Within HSE06 on r2SCAN geometries, an H atom (neighbours Zn at 1.65 Å (which has 3 O), In at 2.08 Å (5 O); nearest O at 2.48 and 2.62 Å) at interstitial H (charge 0; as H on metal; nearest metals Zn at 1.6 Å, In at 2.1 Å, Zn at 3.2 Å, In at 3.5 Å and Ga at 3.6 Å) in a-InGaZnO₄ (low density, 4.75 g/cc) (remark: a learned potential made the glass; the structure isn't a minimum in HSE06; this form is never the stable one in HSE06) is found to have an isotropic part of the ¹H hyperfine tensor of 675 MHz, a principal hyperfine parameter Aii of ¹H (smallest in magnitude) of 672 MHz, a middle eigenvalue of the ¹H hyperfine matrix (ordered by magnitude) of 675 MHz and a largest-magnitude principal value of the ¹H hyperfine tensor of 677 MHz.